Calculated properties

A C atom (in C2H6In; bonded to 3 H and In) of reacted InMe3 (split into C2H6In (on Al and F) and CH3 (on Al)) on F-covered AlN(0001) (3 F per 4 topmost Al) (surface coverage 1.00 nm⁻²) was studied in r²SCAN ΔSCF on r²SCAN+rVV10 geometries (remark: not checked against measurements; the slab has an unscreened polarization field; other products may be lower), where its C 1s XPS chemical shift vs. gas-phase In(CH3)3 (C bonded to 3 H and In) equals 0.76 eV, its ΔBE_initial(C 1s) vs. C bonded to 3 H and In in gas-phase InMe3 equals 1.66 eV and its ΔBE_FS(C 1s) vs. C bonded to 3 H and In in gas-phase In(CH3)3 equals -0.90 eV.
Within r²SCAN+rVV10//rev-vdW-DF2, MoOCl$_{4}$* + Si* → MoOCl$_{3}$* + SiCl* at the Si-terminated (110) facet of Mo$_{3}$Si with 8.9 Si per nm² already preadsorbed (lateral cell area: 1.35 nm²) (remark: the same calculation in rev-vdW-DF2 missed its lab check on clean surfaces' barriers; an adsorbed state may be short-lived; it may split as it lands; only an estimate, as no saddle converged) is found to have an activation barrier with respect to the separately adsorbed reactants of 0.21 eV.
The reaction Si-C + CH3OH → Si-OCH3 + H-C of one molecule with one Si-C bond in Si$_{28}$B$_{24}$N$_{54}$C$_{8}$H$_{10}$ model of amorphous SiBCN with 8 at.% hydrogen (single typical site: bond length 1.9 Å, Si under attack with 2 N and 2 C neighbors, departing C with 2 B and 2 Si neighbors and angles to the bond of 95°, 115° and 130°) was studied in r²SCAN+rVV10 (remark: the glass is a bond-switching model; other bonds change too; this glass's gap and easiest reactions may be those of defects; the attacked bond doesn't fully break), where its zero-point vibrational energy (ZPVE) correction to the saddle-point energy relative to the free molecule and the gas-free glass equals 0.00 eV and its ZPVE contribution to the reaction energy ΔE$_{r}$ (w.r.t. the gas-phase reactant and guest-free glass) equals 0.10 eV.
CdTe (F-43m) with In on 1.56% of the Cd sites (2.3×10²⁰ cm⁻³) (periodic array of neutral dopants, at the undoped r2SCAN+rVV10 lattice) was studied in DFT-r2SCAN (remark: not checked against measurements), where its mean lattice strain Δa/a on cell relaxation equals 0.114 %, its Δa/a per unit doping concentration equals 5.06 Å3 and its theoretical strain-only band gap change ΔE$_{g}$ on doping equals -0.011 eV.
Within PBEsol (partly with r²SCAN force constants) + T-matrix, Cr on the Ge site (Cr$_{\mathrm{Ge}}$) in zinc blende Ge$_{0.5}$Si$_{0.5}$ (F$\bar{4}$3m) (modeled as ordered, net defect charge -1 e, N↑ − N↓ = 3) (remark: not checked against measurements; leaves out scattering by the defect's spin or reorientation; rough, as its electronic state depends on the k-points; the real, disordered material conducts heat much less well) is found to have a first (lowest) phonon-scattering resonance frequency, from phase shifts, whether sharp or broad of 0.97 THz.
polar o-HfO$_{2}$ co-doped with cation-site Al (3.12%) and anion-site H (1.56%) (σ = 0, single SQS configuration, Hf$_{31}$AlO$_{63}$H) was studied in r²SCAN+rVV10, where its mass density equals 10.369 g/cm^3 and its effective polar phonon wavenumber equals 314 cm⁻¹.
Within r²SCAN on r²SCAN+rVV10 geometries, a C atom (in C4H10GaO3; bonded to 2 H, O and C) of the adsorbed product of the step O-GaEt2* + O3 → O-GaEt(CH2CH2-OOOH)* (earlier: GaEt3 binds at O-H and loses Et as C2H6) on hydroxylated β-Ga2O3(010), with 5.8 terminal OH and 5.8 bridging OH per nm² (coverage 0.73 per nm²) (remark: the product may have lower forms) is found to have a ground-state QTAIM charge of C of 0.42 e, a Bader charge of C with the core hole (hole charge included) of -0.58 e and an adsorbate Bader electron gain in the core-hole state (overstates charge transfer) of 0.14.
Within rev-vdW-DF2, the reaction Ni(iPr-dad)2* → Ni(iPr-dad)* + iPr-dad* on Ni/Si-terminated NiSi(111) precovered with 3.9 I per nm² (1.54 nm² cell, iPr-dad: 1,4-diisopropyl-1,4-diazabutadiene) (remark: a lower path may have been missed) is found to have a length of the breaking Ni-N bond in the transition state of 3.43 Å, an abs(ν$_{imag}$) at the TS, rigid slab of 104 cm⁻¹, a q$_{ads}$(TS), net Bader charge of -0.81 e and a zero-point energy contribution to the forward activation barrier of -0.10 eV.
cleavage of the Ge–O bond in Ge(OH)$_{3}$-OH by H$_{2}$O$_{2}$ in aqueous solution without breaking the O-O bond of H$_{2}$O$_{2}$ (3 extra explicit H2O, [etchant] = 1 M, associative pathway) was studied in ωB97M-V/SMD//B3LYP-D4 (remark: this method missed its lab check; in ωB97M-V/SMD it lies below a neighboring minimum, so is no barrier from that side), where its G(TS1) − G(separated reactants) for Ge–O bond formation with H transfer at 25 °C equals 50.0 kJ mol⁻¹.
SiH$_{2}$Cl$_{2}$ adsorbed on Si-terminated NbSi$_{2}$(10$\bar{1}$2) precovered with 9.1 Cl per nm² (lateral cell area: 1.53 nm²) was studied in RPBE//rev-vdW-DF2 (remark: the same calculation in rev-vdW-DF2 missed its lab check on clean surfaces; the surface itself rearranges; the layer rearranges into a lower form than its reference; an adsorbed state may be short-lived; it may split as it lands; the layer has a lower arrangement that the search missed; the search may have missed a lower arrangement of the layer; may include a further rebuilding of the surface), where its ΔE$_{ads}$ (negative for stable adsorption) equals 0.19 eV.
The vacancy–S complex (V$_{\mathrm{Ga}}$–S$_{\mathrm{As}}$) in zinc blende GaAs (F$\bar{4}$3m) (total magnetic moment 1 μB for q = -1 and 0 μB for q = -2) was studied in HISS (remark: such values missed their lab check), where its emission bandwidth at 0 K for electron capture by a center of charge -1 equals 0.18 eV.
Within optB88-vdW//rev-vdW-DF2, the reaction Ru(chd)(CO)3* → Ru(chd)(CO)2* + CO* on Al-terminated RuAl(100) precovered with 16.1 H per nm² (1.61 nm² cell, chd: 1,3-cyclohexadiene) (remark: the same calculation in rev-vdW-DF2 missed its lab check on clean surfaces' barriers; the saddle has no imaginary mode on a rigid slab; the saddle is mainly another motion than the bond's breaking) is found to have an E$_{TS}$ − E$_{IS}$, with the adsorbed reactant as initial state of 0.51 eV, a saddle-point energy with respect to the gaseous reactant of -1.74 eV and a difference in gas-referenced transition-state energy between the covered and clean surfaces (covered − clean) of -0.68 eV.
Within DFT-r2SCAN, the Zn–Na complex (Zn$_{\mathrm{Cu}}$–Na$_{\mathrm{Cu}}$) in cuprite Cu$_{2}$O (charge-state-specific ground-state geometry) (remark: not checked against measurements) is found to have a lowest eigenvalue of the elastic dipole tensor in charge state -1, with the Fermi level at the VBM (positive for lattice expansion) of 1.7 eV, a median eigenvalue of P$_{ij}$ for q = -1 and E$_{F}$ = E$_{v}$ (positive = lattice expansion) of 2.3 eV and a most positive principal value of the elastic dipole tensor for charge state -1, Fermi level pinned at the VBM (positive for an expansive defect) of 3.0 eV.
Within DFT-HSE06, an O vacancy near the interface of amorphous SiO2 on β-Ga2O3(010) (1.5 Å into the amorphous SiO2 from interface 1, at a site bonded to 2 Si) (remark: one site in one model; a metastable level; includes a wider rearrangement of the stack; this method missed its lab check) is found to have a thermodynamic transition level ε(+2/+1) relative to the β-Ga$_{2}$O$_{3}$ VBM of 2.96 eV, a transition level below conduction band of β-Ga2O3 (+2/+1) of 1.23 eV, an E(+2/+1) − E$_{V}$, with E$_{V}$ of amorphous SiO$_{2}$ of 3.44 eV, a separation between the amorphous SiO$_{2}$ conduction-band edge and the +2/+1 trap level, E$_{C}$ − E$_{t}$ of 4.04 eV, a thermodynamic transition level ε(+1/0) relative to the β-Ga$_{2}$O$_{3}$ VBM of 0.95 eV and a transition level below conduction band of β-Ga2O3 (+1/0) of 3.24 eV.
Within DFT-r2SCAN, an N dangling bond (backed by two Ga and one Al) with added F near the interface of Si3N4 on the polar faces of Al0.25Ga0.75N (1.1 Å into the Al0.25Ga0.75N from interface 2, the N face, (000-1), of Al0.25Ga0.75N against Si3N4) (remark: one site in one model; shallow levels aren't counted; a lower structure may be missing; the passivant doesn't stay bonded at the defect; the defect moves or rebonds away from this site; the carrier is trapped on other atoms nearby) is found to have a stable charge state at the VBM of Al$_{0.25}$Ga$_{0.75}$N of 4 e and a q(E$_{F}$ = E$_{CBM}$), Al$_{0.25}$Ga$_{0.75}$N of -2 e.
3C-SiC (F-43m) with Mn on 3.12% of the Si sites (1.5×10²¹ cm⁻³) (periodic array of neutral dopants, at the undoped r2SCAN lattice, no spin-orbit coupling) was studied in LAK on r²SCAN geometries (remark: not checked against measurements; the conduction band edge is ill-defined), where its dopant-induced energy shift of the lowest level arising from conduction-band-edge splitting in the majority-spin channel equals -0.605 eV, its majority-spin spectral weight of the lowest CBM sublevel equals 22 %, its change in energy on doping of the second-lowest component of the split majority-spin conduction band edge equals 0.313 eV and its majority-spin spectral weight of the second-lowest level of the split bottom of the conduction band equals 74 %.
Within DFT-r2SCAN, Co interstitial in a-Zn$_{2}$SiO$_{4}$ (Fermi level at the middle of the band gap) (remark: not checked against measurements; a learned potential made the glass) is found to have a q of the most stable charge state of 2 e.
Within harmonic transition-state theory on r²SCAN+rVV10//rev-vdW-DF2, the reaction SiCl* → Cl* + Si* on Si-terminated tetragonal WSi2(112) precovered with 14.5 Si per nm² (lateral cell area: 1.24 nm²) (remark: the same calculation in rev-vdW-DF2 missed its lab check on clean surfaces' barriers; the surface itself rearranges; the layer rearranges into a lower form than its reference; the search may have missed a lower arrangement of the layer) is found to have a log10(k$_{f}$/s⁻¹) at 200 °C of 1.1, a log10(k$_{f}$/s⁻¹) at 300 °C of 3.1 and a log10(k$_{f}$/s⁻¹) at 400 °C of 4.4.
MoSe$_{2}$, 5 layers, stacking AbA BcB AbA BcB CaC (atomic planes listed from the bottom, A/B/C for anions and a/b/c for cations) was studied in rev-vdW-DF2 with spin-orbit coupling (remark: not checked against measurements), where its difference in mean electrostatic potential at the atomic sites (layer 2 minus layer 1, counted from the bottom) equals -40.8 mV, its difference in mean electrostatic potential at the atomic sites (layer 3 minus layer 2, counted from the bottom) equals 49.8 mV, its difference in mean electrostatic potential at the atomic sites (layer 4 minus layer 3, counted from the bottom) equals -52.7 mV and its difference in mean electrostatic potential at the atomic sites (layer 5 minus layer 4, counted from the bottom) equals -63.1 mV.
Within rev-vdW-DF2, the reaction Pt(CH2CHCH2)2* + H* → Pt(CH2CHCH2)* + CH3CHCH2* on Si-terminated PtSi(011) (axes b < a < c) precovered with 2.5 H per nm² (1.58 nm² cell) (remark: this method missed its lab check on clean surfaces' barriers; the barrier may be too low, as DFT didn't follow the whole path; DFT didn't follow the whole path) is found to have an activation barrier with respect to the separately adsorbed reactants of 1.79 eV.
Within r²SCAN+rVV10//rev-vdW-DF2, the formation of SiH$_{2}$N(CH$_{3}$)$_{2}$* and H* from SiH$_{3}$N(CH$_{3}$)$_{2}$* on the Co/Si-terminated CoSi(100) slab with Cl preadsorbed at an areal density of 8.5 nm⁻² (lateral cell area: 1.17 nm²) (remark: the same calculation in rev-vdW-DF2 missed its lab check on clean surfaces' barriers; the surface itself rearranges; the energy of spin polarization is rev-vdW-DF2's; the layer rearranges into a higher form than its reference, and a lower one may exist; any barrier to entering the layer is left out; the slab's lower magnetic state isn't used) is found to have a saddle-point energy with respect to the gaseous reactant of 0.21 eV.
Within DFT-r2SCAN, an ordered alloy with Te on 1 of 16 W sites in W (Im-3m) (neutral W15Te cell of symmetry Pm-3m, in tension along [100], other stresses relaxed) is found to have a volume strain ε$_{V}$ in tension at ε = 15% of 4.3 %, a volume strain ε$_{V}$ in tension at ε = 16.2% of 4.4 % and a volume strain ε$_{V}$ in tension at ε = 17.5% of 4.4 %.
Within r²SCAN+rVV10, a neutral Bi atom on P's site in clean InP(110) (1.47 nm² cell) is found to have an average distance from the bismuth atom in the uppermost atomic layer to the host atoms bonded to it of 2.87 Å, a ⟨d(Bi–host)⟩ for Bi in atomic layer 2 of 2.82 Å, an average bond length between Bi in the third atomic layer and its host neighbors of 2.82 Å, a mean length of the Bi atom's bonds to the host in the fourth atomic layer of 2.79 Å and an average bond length between a Bi atom in the sixth atomic layer and its host neighbors of 2.79 Å.
oxidative attack by H$_{2}$O$_{2}$ on the Si–H bond of SiH(OH)$_{2}$-H in water (+3 explicit H2O, 1 M etchant, 1-step oxidation) was studied in LC-ωPBE-D3(BJ)/SMD//B3LYP-D4 (remark: this method missed its lab check), where its ΔG‡(25 °C, largest rise from reactants or any earlier minimum) equals 131.8 kJ mol⁻¹ and its log10(k$_{Eyring}$/s⁻¹) per bond at 25 °C with 1 mol/L etchant equals -10.3.
Within PBEsol ΔSCF on r²SCAN+rVV10 geometries, a C atom (bonded to 2 H and 2 C; 2.7 Å above the adsorbate-free surface's top heavy atom) of intact adsorbed BuSH on distorted cubic TaN(100) without adsorbates (surface coverage 0.65 nm⁻²) (remark: not checked against measurements; the thin slab distorts; the surface is metastable, as it has a lower form; the slab is probably too thin, so it may be 0.4 eV off; the hole is probably overscreened in this small cell) is found to have a core-level C 1s binding-energy shift (relative to C bonded to 2 H and 2 C in gaseous BuSH, 1.52 and 1.53 Å from its heavy neighbours, after adding the adsorbate-free surface's work function) of -1.28 eV.
Within RPBE//rev-vdW-DF2, atomic N adsorbed on Mo(110) precovered with 3.6 PF3 per nm² (1.12 nm² cell) (remark: the same calculation in rev-vdW-DF2 missed its lab check on clean surfaces) is found to have a formation energy referenced to gas-phase NH$_{3}$ and H$_{2}$ of -0.71 eV and a weakening of adsorption relative to the clean surface (positive if weaker) of -0.12 eV.
Within DFT-HSE06, an interstitial H atom near the interface of an Al$_{2}$O$_{3}$ layer on Si(001) (0.2 Å into the amorphous Al2O3 from interface 1, the upper (001) face of Si against Al2O3, bonded to 1 O at charge +1, bonded to 1 Si at charge -1) (remark: one site in one model; shallow levels aren't counted; includes a wider rearrangement of the stack; its depth differs with its charge) is found to have a ground-state charge state in the p-type limit (E$_{F}$ at the Si VBM) of 1 e and a q(E$_{F}$ = E$_{C}$), Si of -1 e.
the gas-phase protolysis RhCp(CO)2 + CH3C(O)OH → Rh(CH3C(O)O)(CO)2 + CpH was studied in PW6B95-D3(BJ)//ωB97X-D3(BJ) (remark: the same calculation in ωB97M-V missed its lab check on transition metals' reaction enthalpies), where its enthalpy change from reactants to products at 298 K equals 63.3 kJ mol⁻¹.
A Si atom (bonded to 1 O at 1.66 Å, 1 S at 2.12 Å and 2 Si at 2.34 to 2.35 Å; bonded to the added S; 1.2 Å into the Si from the interface) at a regular Si-Si bond with added S (charge 0; 0.9 Å into the Si from the interface) in a stack of SiO$_{2}$/Si(001) structure after nitridation was studied in HSE06 ΔSCF (remark: atoms' shifts narrowly missed their lab check; one small model of the interface; the frozen core made Si's shifts 12% too large in test molecules), where its Si 2p chemical shift relative to the same atom in the absence of the defect equals 0.39 eV.
Within r²SCAN on r²SCAN+rVV10 geometries, a C atom (in C2H6In; bonded to 3 H and In; C-In 2.14 Å) of the adsorbed product of the step O-H* + InMe3 → O-InMe2* + CH4 on amorphous Al$_{2}$O$_{3}$ with 7.2 OH groups/nm² (surface coverage 0.90 nm⁻²) (remark: one small patch, and a learned potential made the glass; the surface is metastable, as it has a lower form; the product may have lower forms) is found to have a ground-state QTAIM charge of C of -0.41 e, a Bader charge of C with the core hole (hole charge included) of -1.24 e and an adsorbate Bader electron gain in the core-hole state (overstates charge transfer) of 0.15.
An In atom (bonded to 5 O; 2.57 Å from the defect) at an O vacancy holding two H (charge 0; as two H on metals; the missing O was bonded to 3 In; nearest metals In at 1.8 Å, In at 2.2 Å, In at 2.3 Å, In at 3.1 Å and In at 3.3 Å) in a-In-Zn-O (cation ratio In:Zn = 5:1) was studied in HSE06 on r²SCAN geometries (remark: such values missed their lab check, which had only other elements; a learned potential made the glass; includes a lasting rearrangement of the glass), where its C_Q(¹¹⁵In) equals -158 MHz.
one Pb atom on free-standing monolayer h-BN with a six-atom hole (one ring) (where it lands, in a periodic sheet of 66 atoms) was studied in r²SCAN+rVV10, where its absolute HOMO level on the vacuum scale, atom side equals -5.02 eV and its absolute LUMO level on the vacuum scale, atom side equals -3.33 eV.